Simulation summary

Task: estimate the RPBE//r2SCAN+rVV10 result for an inhibitor layer of CF3C2H4SH (bound by CF3C2H4SH → C3H4SF3* + ½ H2) on clean tungsten (110) surface (1.48 nm² cell) (remark: r2SCAN+rVV10 missed its lab check on layers' densities and losses; its electronic state is in doubt).
Answer: reaction energy per added molecule from 0 to 0.7 per nm² -1.63 eV, reaction energy per added molecule from 0.7 to 1.3 per nm² -1.48 eV, reaction energy per added molecule from 1.3 to 2 per nm² -1.57 eV, reaction energy per added molecule from 2 to 2.7 per nm² -1.40 eV, reaction energy per added molecule from 2.7 to 3.4 per nm² -1.19 eV and reaction energy per added molecule from 3.4 to 4 per nm² -0.78 eV

Task: estimate the PBE0-D3(BJ)//ωB97X-D3(BJ) result for gaseous Mo(NtBu)2⁻ (quartet, anion of: bis(tert-butylimido)molybdenum) (remark: the doublet is spin-contaminated, so the true gap may differ much).
Answer: change in electronic energy from quartet to doublet 0.32 eV